Relaxed structures from a DFT study of TaI5 adsorbed on Si-terminated TaSi2(10-12) precovered with 6.5 CH3 per nm²

They can include metastable forms and reference structures, such as a clean host or a free molecule. Learned potentials proposed many of the starting structures, and made any amorphous part.

A slab (C10H30I5Si60Ta28, net moment 0.5 μB), relaxed in rev-vdW-DF2 with the first 45 atoms held:
133
Lattice="14.3049 0 0 -4.6427 10.6756 0 0 0 27.5" pbc="T T F"
Si 10.787 1.638 6
Si 6.519 2.264 6.038
Si -0.298 5.197 6
Si 9.74 5.822 6.038
Si 2.923 8.755 6
Si -1.344 9.381 6.038
Si 13.721 0.529 6.488
Si 2.636 4.087 6.488
Si 5.857 7.646 6.488
Ta 8.317 0.564 6.88
Si 4.068 1.101 6.86
Ta 11.538 4.123 6.88
Si 7.289 4.66 6.86
Ta 0.454 7.681 6.88
Si 10.509 8.218 6.86
Ta 0.257 3.004 7.31
Ta 3.478 6.563 7.31
Ta 6.698 10.121 7.31
Ta 1.67 0.107 7.74
Ta 4.891 3.665 7.74
Ta 8.112 7.224 7.74
Si 9.069 3.049 7.759
Si -2.015 6.607 7.759
Si 1.205 10.166 7.759
Si 12.182 1.921 8.132
Si 1.098 5.48 8.132
Si 4.319 9.038 8.132
Si 6.761 2.045 8.581
Si 2.493 2.671 8.62
Si 9.981 5.604 8.581
Si 5.714 6.229 8.62
Si -1.103 9.162 8.581
Si 8.935 9.788 8.62
Si 9.695 0.936 9.069
Si -1.389 4.494 9.069
Si 1.831 8.053 9.069
Si 0.042 1.508 9.442
Si 3.263 5.067 9.442
Si 6.483 8.625 9.442
Ta 4.291 0.971 9.461
Ta 7.512 4.53 9.461
Ta 10.733 8.088 9.461
Ta 10.536 3.411 9.891
Ta -0.548 6.97 9.891
Ta 2.672 10.528 9.891
Si 5.062 3.467 10.313
Ta 0.878 4.092 10.279
Si 8.27 7.013 10.305
Ta 4.079 7.623 10.261
Si -2.836 10.576 10.299
Ta 11.96 0.53 10.394
Si 8.139 2.325 10.677
Si 11.401 5.865 10.697
Si 0.316 9.432 10.679
Si 12.808 3.117 11.104
Si 1.689 6.646 11.131
Si 4.934 10.217 11.182
Si 2.711 2.491 11.267
Si 5.91 6.027 11.259
Si 9.074 9.63 11.439
Si 5.641 1.387 11.779
Si 8.882 4.919 11.786
Si -2.242 8.495 11.8
Ta 0.337 1.474 11.971
Ta 3.483 4.985 11.963
Ta 6.665 8.492 11.988
Si 10.274 1.888 12.062
Si -0.718 5.47 12.134
Si 2.496 9.006 12.174
Ta 3.298 0.241 12.316
Ta 6.537 3.804 12.391
Ta 9.732 7.329 12.353
Ta 7.907 0.835 12.784
Ta 11.22 4.341 12.809
Ta 0.07 7.963 12.781
Si 1.159 4.029 12.854
Si 4.257 7.363 12.85
Si 12.323 1.225 13.169
Si 7.369 6.334 13.22
Si 4.146 2.811 13.264
Si -3.671 9.977 13.305
Si 8.854 3.134 13.556
Si -2.268 6.728 13.564
Si 0.928 10.307 13.553
Si 1.965 6.394 13.748
Si 4.806 9.555 13.745
Si -0.854 3.292 13.923
H 6.217 4.23 14.48
C 6.585 5.301 14.64
C 11.877 0.535 14.893
H 7.569 0.872 14.878
H 10.88 4.371 14.881
H -0.258 7.973 14.876
H 7.338 10.116 14.927
C 6.524 0.416 15.02
C 9.855 3.864 15.014
H 5.674 5.819 14.983
C -1.252 7.421 15.034
C 3.623 2.441 15.082
H 10.842 0.799 15.156
H 2.593 2.801 15.224
C -3.927 9.656 15.178
H 3.65 1.375 15.354
H 5.959 1.232 15.487
H 9.28 4.65 15.526
H 7.282 5.204 15.482
H 10.105 8.627 15.451
H 9.586 10.325 15.541
C 2.28 6.053 15.605
H -1.84 8.13 15.63
C 4.79 9.128 15.625
H 12.543 0.969 15.652
H 10.086 3.049 15.718
H -0.968 6.566 15.666
H -3.001 9.932 15.709
H 4.282 2.992 15.776
C -0.442 3.13 15.779
H 3.049 5.282 15.764
H 2.077 10.305 15.763
H 5.591 8.411 15.868
H 3.827 8.669 15.894
H 0.242 2.288 15.966
H 0.056 4.05 16.122
H 1.353 5.731 16.104
H 2.61 6.98 16.099
H 4.921 10.026 16.247
H 12.959 2.999 16.394
I 8.346 6.796 17.759
I 7.095 3.242 17.898
I 11.819 5.539 18.284
I 10.562 2.018 18.584
Ta 9.37 4.467 18.776
I 9.019 4.752 21.337

A slab (C10H30I5Si60Ta28, net moment 0.5 μB), relaxed in rev-vdW-DF2 with the first 45 atoms held:
133
Lattice="14.3049 0 0 -4.6427 10.6756 0 0 0 27.5" pbc="T T F"
Si 10.787 1.638 6
Si 6.519 2.264 6.038
Si -0.298 5.197 6
Si 9.74 5.822 6.038
Si 2.923 8.755 6
Si -1.344 9.381 6.038
Si 13.721 0.529 6.488
Si 2.636 4.087 6.488
Si 5.857 7.646 6.488
Ta 8.317 0.564 6.88
Si 4.068 1.101 6.86
Ta 11.538 4.123 6.88
Si 7.289 4.66 6.86
Ta 0.454 7.681 6.88
Si 10.509 8.218 6.86
Ta 0.257 3.004 7.31
Ta 3.478 6.563 7.31
Ta 6.698 10.121 7.31
Ta 1.67 0.107 7.74
Ta 4.891 3.665 7.74
Ta 8.112 7.224 7.74
Si 9.069 3.049 7.759
Si -2.015 6.607 7.759
Si 1.205 10.166 7.759
Si 12.182 1.921 8.132
Si 1.098 5.48 8.132
Si 4.319 9.038 8.132
Si 6.761 2.045 8.581
Si 2.493 2.671 8.62
Si 9.981 5.604 8.581
Si 5.714 6.229 8.62
Si -1.103 9.162 8.581
Si 8.935 9.788 8.62
Si 9.695 0.936 9.069
Si -1.389 4.494 9.069
Si 1.831 8.053 9.069
Si 0.042 1.508 9.442
Si 3.263 5.067 9.442
Si 6.483 8.625 9.442
Ta 4.291 0.971 9.461
Ta 7.512 4.53 9.461
Ta 10.733 8.088 9.461
Ta 10.536 3.411 9.891
Ta -0.548 6.97 9.891
Ta 2.672 10.528 9.891
Si 5.058 3.451 10.316
Ta 0.875 4.085 10.277
Si 8.277 7.009 10.323
Ta 4.082 7.625 10.262
Si -2.831 10.565 10.325
Ta 11.958 0.536 10.389
Si 8.134 2.333 10.679
Si 11.387 5.866 10.707
Si 0.302 9.441 10.689
Si 12.802 3.12 11.107
Si 1.701 6.643 11.127
Si 2.699 2.457 11.237
Si 4.939 10.224 11.184
Si 5.915 6.02 11.254
Si 9.092 9.594 11.318
Si 5.635 1.372 11.771
Si 8.883 4.929 11.797
Si -2.22 8.488 11.778
Ta 0.292 1.456 11.967
Ta 3.471 4.965 11.971
Ta 6.655 8.489 11.973
Si 10.26 1.893 12.059
Si -0.702 5.45 12.114
Si 2.507 8.998 12.162
Ta 3.301 0.243 12.407
Ta 6.532 3.8 12.408
Ta 9.742 7.354 12.429
Ta 7.905 0.839 12.776
Si 1.151 3.992 12.849
Ta 11.217 4.337 12.821
Si 4.263 7.333 12.848
Ta 0.089 7.949 12.778
Si 12.295 1.257 13.176
Si 4.138 2.789 13.206
Si 7.364 6.34 13.234
Si -3.717 9.933 13.215
Si -2.203 6.695 13.548
Si 8.852 3.136 13.571
Si 0.965 10.283 13.553
Si 4.732 9.52 13.731
Si 1.945 6.342 13.75
Si -0.865 3.293 13.932
H 6.208 4.249 14.498
H 9.495 7.838 14.525
H 3.019 0.77 14.566
C 3.355 1.849 14.696
C 6.593 5.312 14.671
C 9.904 8.896 14.679
H 7.136 10.089 14.835
C 11.867 0.51 14.879
H 7.585 0.849 14.878
H 10.863 4.382 14.896
H -0.195 7.937 14.854
C 6.534 0.408 15.029
H 2.432 2.368 14.996
C 9.853 3.851 15.046
H 5.69 5.837 15.021
C -1.208 7.415 15.014
H 9.042 9.414 15.118
H 10.91 0.903 15.254
H 5.972 1.236 15.475
H 7.305 5.201 15.5
H -3.635 8.762 15.454
H 12.66 0.756 15.601
H 4.044 1.801 15.551
H 9.288 4.617 15.595
C 2.276 5.959 15.598
H -1.763 8.164 15.592
C 4.71 9.118 15.614
H 10.116 3.031 15.732
H 2.898 5.059 15.718
H -0.941 6.581 15.68
C -0.519 3.152 15.803
H 2.077 10.309 15.786
H 5.481 8.374 15.866
H 3.729 8.704 15.893
H 0.169 2.325 16.04
H 1.331 5.811 16.144
H 2.798 6.807 16.069
H -0.06 4.088 16.16
H 4.887 10.016 16.224
H 12.856 3 16.37
I 7.906 7.324 17.641
I -2.259 10.12 17.843
I 11.479 6.366 18.249
I 13.105 0.193 18.765
Ta 9.995 8.613 18.788
I 10.063 8.344 21.391

A slab (C10H30I5Si60Ta28), relaxed in rev-vdW-DF2 with the first 45 atoms held:
133
Lattice="14.3049 0 0 -4.6427 10.6756 0 0 0 27.5" pbc="T T F"
Si 10.787 1.638 6
Si 6.519 2.264 6.038
Si -0.298 5.197 6
Si 9.74 5.822 6.038
Si 2.923 8.755 6
Si -1.344 9.381 6.038
Si 13.721 0.529 6.488
Si 2.636 4.087 6.488
Si 5.857 7.646 6.488
Ta 8.317 0.564 6.88
Si 4.068 1.101 6.86
Ta 11.538 4.123 6.88
Si 7.289 4.66 6.86
Ta 0.454 7.681 6.88
Si 10.509 8.218 6.86
Ta 0.257 3.004 7.31
Ta 3.478 6.563 7.31
Ta 6.698 10.121 7.31
Ta 1.67 0.107 7.74
Ta 4.891 3.665 7.74
Ta 8.112 7.224 7.74
Si 9.069 3.049 7.759
Si -2.015 6.607 7.759
Si 1.205 10.166 7.759
Si 12.182 1.921 8.132
Si 1.098 5.48 8.132
Si 4.319 9.038 8.132
Si 6.761 2.045 8.581
Si 2.493 2.671 8.62
Si 9.981 5.604 8.581
Si 5.714 6.229 8.62
Si -1.103 9.162 8.581
Si 8.935 9.788 8.62
Si 9.695 0.936 9.069
Si -1.389 4.494 9.069
Si 1.831 8.053 9.069
Si 0.042 1.508 9.442
Si 3.263 5.067 9.442
Si 6.483 8.625 9.442
Ta 4.291 0.971 9.461
Ta 7.512 4.53 9.461
Ta 10.733 8.088 9.461
Ta 10.536 3.411 9.891
Ta -0.548 6.97 9.891
Ta 2.672 10.528 9.891
Ta 0.854 4.073 10.25
Ta 11.957 0.511 10.316
Si 5.092 3.469 10.349
Si 8.28 7.023 10.321
Ta 4.097 7.631 10.33
Si -2.83 10.555 10.299
Si 8.191 2.302 10.673
Si 11.411 5.885 10.664
Si 0.309 9.438 10.671
Si 12.782 3.084 11.124
Si 2.623 2.428 11.165
Si 5.913 5.983 11.197
Si 1.717 6.672 11.156
Si 9.105 9.564 11.345
Si 4.885 10.191 11.338
Si 5.648 1.313 11.687
Si 8.91 4.902 11.745
Si -2.215 8.48 11.711
Ta 0.259 1.408 11.943
Ta 6.7 8.501 11.996
Ta 3.45 4.979 12.091
Si 10.351 1.952 12.159
Si -0.679 5.474 12.154
Si 2.492 9.052 12.215
Ta 3.308 0.214 12.326
Ta 9.781 7.316 12.431
Ta 6.486 3.694 12.585
Ta 0.047 7.976 12.743
Ta 7.852 1.035 12.825
Si 1.069 3.845 12.816
Ta 11.251 4.48 12.764
Si 12.214 0.551 12.918
Si 4.039 2.611 13.037
Si 4.253 7.594 13.029
Si 7.31 6.289 13.153
Si -3.659 9.933 13.289
Si -1.16 2.821 13.723
Si 9.027 3.321 13.664
Si -2.263 6.817 13.713
Si 0.981 10.235 13.674
Si 1.599 6.126 13.764
Si 6.106 9.799 14.223
H 3.7 10.275 14.325
H 3.011 0.643 14.445
C 6.605 2.364 14.528
C 3.268 1.747 14.564
H 9.374 1.153 14.682
I 4.797 4.943 14.672
C 9.233 0.074 14.832
H 7.331 1.553 14.819
H 2.305 2.227 14.792
H -0.13 8.127 14.776
H 5.655 1.958 14.877
H 11.333 4.411 14.935
C -1.241 7.905 14.949
C 11.865 5.384 15.072
H -1.705 8.873 15.147
H 6.898 3.142 15.247
I 9.03 7.206 15.193
Ta 6.112 7.419 15.185
C -3.913 10.179 15.168
H 9.317 10.19 15.386
H 1.133 0.482 15.46
H 3.913 1.755 15.454
H -1.448 5.15 15.465
C -0.928 2.484 15.602
C 9.325 3.337 15.574
H 0.469 4.817 15.584
C 1.312 5.521 15.578
C 0.992 10.22 15.603
H 10.319 2.903 15.771
H -3.465 9.407 15.809
H 12.941 1.506 15.853
H 0.137 2.457 15.877
H 11.268 5.88 15.854
H -1.159 7.337 15.886
H 1.393 9.241 15.903
H 4.378 10.587 15.897
H 9.31 4.366 15.958
H 2.186 5 15.993
H -0.03 10.304 16
H 6.255 0.31 16.085
H 8.592 2.761 16.153
H 12.884 3.237 16.231
H 1.081 6.363 16.244
I 3.705 7.848 16.573
I 7.026 9.718 16.846
I 6.744 5.791 17.492

A slab (C10H30I5Si60Ta28, net moment 0.5 μB), relaxed in rev-vdW-DF2 with the first 45 atoms held:
133
Lattice="14.3049 0 0 -4.6427 10.6756 0 0 0 27.5" pbc="T T F"
Si 10.787 1.638 6
Si 6.519 2.264 6.038
Si -0.298 5.197 6
Si 9.74 5.822 6.038
Si 2.923 8.755 6
Si -1.344 9.381 6.038
Si 13.721 0.529 6.488
Si 2.636 4.087 6.488
Si 5.857 7.646 6.488
Ta 8.317 0.564 6.88
Si 4.068 1.101 6.86
Ta 11.538 4.123 6.88
Si 7.289 4.66 6.86
Ta 0.454 7.681 6.88
Si 10.509 8.218 6.86
Ta 0.257 3.004 7.31
Ta 3.478 6.563 7.31
Ta 6.698 10.121 7.31
Ta 1.67 0.107 7.74
Ta 4.891 3.665 7.74
Ta 8.112 7.224 7.74
Si 9.069 3.049 7.759
Si -2.015 6.607 7.759
Si 1.205 10.166 7.759
Si 12.182 1.921 8.132
Si 1.098 5.48 8.132
Si 4.319 9.038 8.132
Si 6.761 2.045 8.581
Si 2.493 2.671 8.62
Si 9.981 5.604 8.581
Si 5.714 6.229 8.62
Si -1.103 9.162 8.581
Si 8.935 9.788 8.62
Si 9.695 0.936 9.069
Si -1.389 4.494 9.069
Si 1.831 8.053 9.069
Si 0.042 1.508 9.442
Si 3.263 5.067 9.442
Si 6.483 8.625 9.442
Ta 4.291 0.971 9.461
Ta 7.512 4.53 9.461
Ta 10.733 8.088 9.461
Ta 10.536 3.411 9.891
Ta -0.548 6.97 9.891
Ta 2.672 10.528 9.891
Si 5.059 3.451 10.316
Ta 0.875 4.09 10.275
Si 8.27 7.012 10.305
Ta 4.079 7.622 10.26
Si -2.831 10.583 10.326
Ta 11.962 0.537 10.393
Si 8.136 2.33 10.682
Si 11.401 5.867 10.698
Si 0.305 9.435 10.688
Si 12.798 3.125 11.107
Si 1.693 6.646 11.132
Si 2.706 2.466 11.226
Si 4.942 10.217 11.179
Si 5.909 6.019 11.269
Si 9.076 9.63 11.423
Si 5.645 1.374 11.772
Si 8.875 4.917 11.795
Si -2.23 8.507 11.797
Ta 0.304 1.476 11.956
Ta 3.471 4.971 11.972
Ta 6.668 8.486 11.98
Si 10.272 1.893 12.065
Si -0.721 5.469 12.141
Si 2.51 8.996 12.163
Ta 9.737 7.334 12.349
Ta 3.305 0.255 12.396
Ta 6.534 3.796 12.411
Ta 7.917 0.829 12.781
Si 1.156 4.016 12.842
Ta 11.215 4.349 12.811
Si 4.262 7.355 12.848
Ta 0.077 7.954 12.789
Si 12.312 1.299 13.2
Si 4.14 2.79 13.198
Si 7.377 6.34 13.228
Si -3.705 9.986 13.313
Si 0.972 10.278 13.548
Si 8.854 3.129 13.57
Si -2.275 6.744 13.572
Si 4.835 9.553 13.732
Si 1.969 6.373 13.755
Si -0.85 3.342 13.933
H 3.021 0.731 14.512
H 6.239 4.264 14.539
C 3.345 1.816 14.648
C 6.612 5.332 14.683
C 11.869 0.607 14.924
H 7.602 0.832 14.884
H 10.86 4.4 14.88
H -0.193 7.897 14.875
H 7.245 10.184 14.92
C 6.553 0.383 15.018
H 2.417 2.323 14.953
C 9.86 3.852 15.035
H 5.705 5.857 15.022
C -1.225 7.414 15.036
H 10.864 0.93 15.232
C -4.123 9.685 15.16
H 9.16 9.298 15.266
H 5.987 1.204 15.48
H 4.029 1.767 15.506
H 7.318 5.239 15.52
H 9.276 4.599 15.588
C 2.304 5.992 15.601
H -1.742 8.175 15.633
H -3.448 8.963 15.633
C 4.82 9.103 15.602
H 12.603 0.954 15.665
H 10.129 3.03 15.713
H 2.858 5.049 15.73
H -0.978 6.555 15.68
H -4.048 10.637 15.71
C -0.483 3.262 15.806
H 5.589 8.346 15.826
H 2.099 10.263 15.757
H 3.839 8.688 15.879
H 2.899 6.806 16.045
H 0.215 2.449 16.059
H -0.019 4.208 16.125
H 1.364 5.933 16.173
H 4.994 9.983 16.238
H 12.898 3.124 16.389
I 5.203 3.294 17.821
I -0.944 10.518 17.902
I 8.57 1.679 18.143
Ta 6.054 0.873 18.802
I 2.356 8.998 18.782
I 5.772 1.277 21.358

A slab (C10H30I5Si60Ta28), relaxed in rev-vdW-DF2 with the first 45 atoms held:
133
Lattice="14.3049 0 0 -4.6427 10.6756 0 0 0 27.5" pbc="T T F"
Si 10.787 1.638 6
Si 6.519 2.264 6.038
Si -0.298 5.197 6
Si 9.74 5.822 6.038
Si 2.923 8.755 6
Si -1.344 9.381 6.038
Si 13.721 0.529 6.488
Si 2.636 4.087 6.488
Si 5.857 7.646 6.488
Ta 8.317 0.564 6.88
Si 4.068 1.101 6.86
Ta 11.538 4.123 6.88
Si 7.289 4.66 6.86
Ta 0.454 7.681 6.88
Si 10.509 8.218 6.86
Ta 0.257 3.004 7.31
Ta 3.478 6.563 7.31
Ta 6.698 10.121 7.31
Ta 1.67 0.107 7.74
Ta 4.891 3.665 7.74
Ta 8.112 7.224 7.74
Si 9.069 3.049 7.759
Si -2.015 6.607 7.759
Si 1.205 10.166 7.759
Si 12.182 1.921 8.132
Si 1.098 5.48 8.132
Si 4.319 9.038 8.132
Si 6.761 2.045 8.581
Si 2.493 2.671 8.62
Si 9.981 5.604 8.581
Si 5.714 6.229 8.62
Si -1.103 9.162 8.581
Si 8.935 9.788 8.62
Si 9.695 0.936 9.069
Si -1.389 4.494 9.069
Si 1.831 8.053 9.069
Si 0.042 1.508 9.442
Si 3.263 5.067 9.442
Si 6.483 8.625 9.442
Ta 4.291 0.971 9.461
Ta 7.512 4.53 9.461
Ta 10.733 8.088 9.461
Ta 10.536 3.411 9.891
Ta -0.548 6.97 9.891
Ta 2.672 10.528 9.891
Ta 11.956 0.483 10.289
Si 5.042 3.444 10.306
Ta 0.87 4.063 10.32
Si 8.303 7.022 10.328
Ta 4.076 7.643 10.269
Si -2.815 10.574 10.353
Si 8.166 2.327 10.657
Si 11.394 5.883 10.663
Si 0.294 9.434 10.714
Si 12.803 3.118 11.188
Si 5.897 6.01 11.155
Si 1.687 6.678 11.163
Si 9.181 9.531 11.248
Si 4.927 10.232 11.162
Si 2.71 2.454 11.345
Si -2.188 8.483 11.681
Si 5.62 1.388 11.763
Si 8.897 4.919 11.778
Ta 3.513 5 11.921
Ta 0.27 1.402 12.036
Ta 6.654 8.521 12.038
Si -0.742 5.493 12.136
Si 10.321 1.882 12.183
Si 2.496 9.015 12.166
Ta 6.566 3.809 12.33
Ta 3.3 0.206 12.52
Ta 9.794 7.317 12.509
Ta 7.912 0.886 12.736
Si 12.305 0.333 12.815
Ta 11.169 4.485 12.768
Si 4.314 7.332 12.835
Si 1.212 4.221 12.892
Ta 0.09 8 12.931
Si 7.312 6.283 13.094
Si 4.258 2.941 13.347
Si -3.705 9.852 13.294
Si 1.002 10.369 13.539
Si 12.275 2.414 13.749
Si 8.872 3.156 13.699
Si -2.213 6.771 13.685
Si 4.55 9.523 13.707
Si 2.125 6.397 13.77
H 0.614 1.861 14.117
H 7.117 8.676 14.134
C 7.377 9.773 14.232
C 0.809 2.974 14.269
H 6.299 4.2 14.379
C 6.596 5.289 14.55
H 8.357 9.729 14.743
H 7.661 0.89 14.825
H 11.345 4.45 14.826
H 1.704 2.929 14.902
H -0.009 3.346 14.902
H 5.661 5.779 14.857
H 6.666 10.207 14.942
C 6.609 0.467 14.994
C -2.287 5.358 15.037
C 4.237 3.221 15.264
H -1.274 4.996 15.261
I 2.976 0.474 15.435
H 6.061 1.296 15.448
H 4.652 4.219 15.416
H 7.275 5.205 15.405
I 9.204 7.093 15.433
Ta -2.744 8.633 15.494
C 12.235 2.098 15.626
C 8.865 3.229 15.623
C 2.575 6.086 15.611
C 4.608 9.156 15.598
H 3.247 3.234 15.734
H 3.596 5.697 15.677
H 4.859 2.529 15.845
I -0.001 8.021 15.809
H 5.356 8.385 15.839
H 2.144 10.37 15.754
H 11.357 1.477 15.861
H 13.121 1.531 15.947
H 3.623 8.779 15.911
H 9.494 2.405 15.99
H 7.851 3.071 16.019
H 9.263 4.166 16.039
H 11.559 5.704 15.972
H 1.891 5.365 16.086
H 12.167 3.024 16.215
H 2.539 7.008 16.206
H 4.825 10.058 16.192
I 9.687 10.207 17.118
I -2.522 7.439 18.129

A slab (C10H30I5Si60Ta28), relaxed in rev-vdW-DF2 with the first 45 atoms held:
133
Lattice="14.3049 0 0 -4.6427 10.6756 0 0 0 27.5" pbc="T T F"
Si 10.787 1.638 6
Si 6.519 2.264 6.038
Si -0.298 5.197 6
Si 9.74 5.822 6.038
Si 2.923 8.755 6
Si -1.344 9.381 6.038
Si 13.721 0.529 6.488
Si 2.636 4.087 6.488
Si 5.857 7.646 6.488
Ta 8.317 0.564 6.88
Si 4.068 1.101 6.86
Ta 11.538 4.123 6.88
Si 7.289 4.66 6.86
Ta 0.454 7.681 6.88
Si 10.509 8.218 6.86
Ta 0.257 3.004 7.31
Ta 3.478 6.563 7.31
Ta 6.698 10.121 7.31
Ta 1.67 0.107 7.74
Ta 4.891 3.665 7.74
Ta 8.112 7.224 7.74
Si 9.069 3.049 7.759
Si -2.015 6.607 7.759
Si 1.205 10.166 7.759
Si 12.182 1.921 8.132
Si 1.098 5.48 8.132
Si 4.319 9.038 8.132
Si 6.761 2.045 8.581
Si 2.493 2.671 8.62
Si 9.981 5.604 8.581
Si 5.714 6.229 8.62
Si -1.103 9.162 8.581
Si 8.935 9.788 8.62
Si 9.695 0.936 9.069
Si -1.389 4.494 9.069
Si 1.831 8.053 9.069
Si 0.042 1.508 9.442
Si 3.263 5.067 9.442
Si 6.483 8.625 9.442
Ta 4.291 0.971 9.461
Ta 7.512 4.53 9.461
Ta 10.733 8.088 9.461
Ta 10.536 3.411 9.891
Ta -0.548 6.97 9.891
Ta 2.672 10.528 9.891
Ta 11.942 0.484 10.241
Si 5.045 3.478 10.29
Ta 0.865 4.101 10.278
Si 8.298 7.031 10.32
Ta 4.095 7.635 10.312
Si -2.83 10.574 10.341
Si 8.189 2.294 10.684
Si 11.413 5.891 10.678
Si 0.308 9.418 10.692
Si 1.702 6.651 11.141
Si 4.899 10.18 11.122
Si 2.672 2.476 11.247
Si 12.779 3.044 11.218
Si 5.896 6.027 11.297
Si 9.147 9.57 11.384
Si 5.69 1.416 11.707
Si 8.861 4.919 11.77
Si -2.223 8.499 11.898
Ta 3.505 4.976 11.954
Ta 6.706 8.539 11.958
Ta 0.275 1.404 12.068
Si 10.363 1.912 12.131
Si -0.713 5.493 12.118
Si 2.545 8.931 12.067
Ta 3.379 0.252 12.341
Ta 6.542 3.769 12.343
Ta 9.788 7.275 12.48
Ta 11.152 4.432 12.729
Si 12.187 0.412 12.83
Ta 7.98 0.857 12.861
Si 1.085 3.844 12.875
Ta 0.132 7.995 12.877
Si 4.31 7.492 13.033
Si 4.234 2.828 13.305
Si 7.317 6.382 13.276
Si -3.563 9.983 13.395
Si 1.042 10.347 13.449
Si 8.857 3.196 13.548
Si 1.772 6.063 13.609
Si 5.334 10.023 13.607
Si -2.153 6.645 13.724
H 11.624 2.772 14.189
H -1.376 4.125 14.208
H 3.001 0.603 14.332
H 6.418 4.103 14.445
C 3.399 1.642 14.563
C 5.474 3.533 14.644
C 12.477 3.252 14.719
Si -0.475 1.904 14.802
C 9.469 7.386 14.752
H 2.489 2.138 14.917
Ta 2.727 8.978 14.883
H 8.715 8.158 14.976
H 4.818 4.28 15.116
H 5.666 6.195 15.139
C 6.761 6.261 15.1
H 9.104 6.452 15.194
C 9.337 3.77 15.309
H 9.916 4.703 15.334
H 10.354 7.639 15.329
C -3.338 9.858 15.288
H 4.084 1.456 15.404
H 5.764 2.766 15.368
H -2.531 9.149 15.508
H 8.133 10.308 15.477
C -2.075 6.273 15.616
H 7.056 7.179 15.61
H 1.613 0.159 15.678
I 7.556 0.984 15.724
H 12.152 3.566 15.719
H 7.182 5.418 15.663
I 0.094 8.566 15.711
H 9.918 2.975 15.797
H 1.188 3.617 15.786
H -1.104 5.807 15.84
H 10.075 9.546 15.831
C 12.952 0.618 15.928
H 8.429 3.94 15.908
H 11.428 5.586 15.912
I 2.758 6.182 16.049
C 0.637 2.732 16.136
I 5.398 9.277 16.106
H 11.968 1.025 16.213
H -2.172 7.16 16.254
H 1.343 2.046 16.625
H 13.525 0.468 16.857
H -0.063 3.071 16.92
I 2.517 9.099 18.13

A slab (C10H30Si60Ta27), relaxed in rev-vdW-DF2 with the first 45 atoms held:
127
Lattice="14.3049 0 0 -4.6427 10.6756 0 0 0 27.5" pbc="T T F"
Si 10.787 1.638 6
Si 6.519 2.264 6.038
Si -0.298 5.197 6
Si 9.74 5.822 6.038
Si 2.923 8.755 6
Si -1.344 9.381 6.038
Si 13.721 0.529 6.488
Si 2.636 4.087 6.488
Si 5.857 7.646 6.488
Ta 8.317 0.564 6.88
Si 4.068 1.101 6.86
Ta 11.538 4.123 6.88
Si 7.289 4.66 6.86
Ta 0.454 7.681 6.88
Si 10.509 8.218 6.86
Ta 0.257 3.004 7.31
Ta 3.478 6.563 7.31
Ta 6.698 10.121 7.31
Ta 1.67 0.107 7.74
Ta 4.891 3.665 7.74
Ta 8.112 7.224 7.74
Si 9.069 3.049 7.759
Si -2.015 6.607 7.759
Si 1.205 10.166 7.759
Si 12.182 1.921 8.132
Si 1.098 5.48 8.132
Si 4.319 9.038 8.132
Si 6.761 2.045 8.581
Si 2.493 2.671 8.62
Si 9.981 5.604 8.581
Si 5.714 6.229 8.62
Si -1.103 9.162 8.581
Si 8.935 9.788 8.62
Si 9.695 0.936 9.069
Si -1.389 4.494 9.069
Si 1.831 8.053 9.069
Si 0.042 1.508 9.442
Si 3.263 5.067 9.442
Si 6.483 8.625 9.442
Ta 4.291 0.971 9.461
Ta 7.512 4.53 9.461
Ta 10.733 8.088 9.461
Ta 10.536 3.411 9.891
Ta -0.548 6.97 9.891
Ta 2.672 10.528 9.891
Si 5.058 3.452 10.315
Ta 0.876 4.09 10.276
Si 8.27 7.013 10.304
Ta 4.079 7.623 10.262
Si -2.83 10.582 10.324
Ta 11.962 0.535 10.392
Si 8.137 2.33 10.681
Si 11.401 5.867 10.698
Si 0.306 9.434 10.688
Si 12.8 3.123 11.105
Si 1.692 6.644 11.129
Si 2.707 2.468 11.228
Si 4.941 10.215 11.172
Si 5.907 6.02 11.269
Si 9.076 9.631 11.421
Si 5.647 1.373 11.77
Si 8.876 4.919 11.789
Si -2.228 8.504 11.791
Ta 0.308 1.477 11.956
Ta 3.472 4.971 11.972
Ta 6.667 8.487 11.984
Si 10.275 1.888 12.062
Si -0.721 5.469 12.138
Si 2.509 8.996 12.157
Ta 9.735 7.335 12.349
Ta 3.305 0.255 12.393
Ta 6.534 3.796 12.407
Ta 7.92 0.826 12.778
Si 1.156 4.015 12.842
Ta 11.213 4.346 12.809
Si 4.258 7.363 12.85
Ta 0.076 7.953 12.79
Si 12.316 1.282 13.192
Si 4.146 2.792 13.201
Si 7.38 6.341 13.224
Si -3.702 9.986 13.308
Si 0.974 10.279 13.545
Si 8.852 3.129 13.557
Si -2.283 6.742 13.566
Si 1.969 6.376 13.744
Si 4.849 9.56 13.731
Si -0.855 3.337 13.915
H 3.022 0.77 14.548
H 6.234 4.276 14.537
C 3.364 1.845 14.692
C 6.608 5.341 14.688
C 11.884 0.603 14.927
H 7.604 0.828 14.877
H 10.86 4.374 14.885
H -0.202 7.89 14.877
H 7.275 10.181 14.936
C 6.555 0.383 15.029
H 2.446 2.371 14.993
C 9.85 3.845 15.037
H 5.704 5.875 15.02
C -1.23 7.401 15.039
H 10.872 0.919 15.222
C -4.111 9.713 15.165
H 9.207 9.245 15.285
H 5.995 1.203 15.495
H 4.061 1.79 15.541
H 7.321 5.256 15.521
H 9.273 4.609 15.576
C 2.309 5.993 15.597
H -1.762 8.149 15.638
C 4.812 9.121 15.616
H 0.522 0.012 15.679
H 12.61 0.974 15.664
H 10.107 3.022 15.721
H 2.844 5.038 15.717
H -0.982 6.533 15.668
H -3.376 9.069 15.662
C -0.485 3.27 15.795
H 5.573 8.36 15.85
H 2.105 10.268 15.768
H 3.825 8.716 15.887
H 2.928 6.793 16.032
H 0.214 2.459 16.053
H -0.02 4.22 16.101
H 1.371 5.949 16.172
H 4.998 10.007 16.24
H 12.898 3.137 16.381
